compound & symmetry & theory & volume [Å³/atom] \\
\hline
RbGdSiS$_{4}$ & P2$_{1}$, #4 & r2SCAN+rVV10 & 25.4 \\